Simulation summary

RPBE run on Ta_5 cluster on clean Si-Co-Si-trilayer-terminated CoSi2(111), most stable configuration found, no reaction with the surface (remark: the same calculation in r2SCAN+rVV10 missed its lab check; a larger cell may hold a lower, longer shape; rests on an intact structure that is metastable against reacting with the surface) finished: energy to split into adsorbed clusters of 3 and 2 atoms = 0.18 eV